ScTiNi4Al2 (P4/mmm) by DFT (PBEsol) -> elastic constant C33 217.3 GPa, elastic constant C44 89.12 GPa, Poisson's ratio (Hill average) 0.310, longitudinal speed of sound in a polycrystal 6.415 km/s, transverse speed of sound in a polycrystal 3.368 km/s, elastic Debye temperature 478.4 K
TaNbN (P31m) by DFT (PBEsol) -> elastic constant C33 472.0 GPa, elastic constant C44 162.8 GPa, Poisson's ratio (Hill average) 0.285, longitudinal speed of sound in a polycrystal 6.321 km/s, transverse speed of sound in a polycrystal 3.466 km/s, elastic Debye temperature 487.4 K
BaLaZn2Ge2 (P-3m1) by HSE06 hybrid DFT -> elastic constant C33 91.30 GPa, elastic constant C44 36.42 GPa, Poisson's ratio (Hill average) 0.199, longitudinal speed of sound in a polycrystal 4.357 km/s, transverse speed of sound in a polycrystal 2.671 km/s, elastic Debye temperature 298.2 K
YNb2B6 (P6/mmm) by DFT (PBEsol) -> elastic constant C33 405.4 GPa, elastic constant C44 236.0 GPa, Poisson's ratio (Hill average) 0.174, longitudinal speed of sound in a polycrystal 9.169 km/s, transverse speed of sound in a polycrystal 5.758 km/s, elastic Debye temperature 881.8 K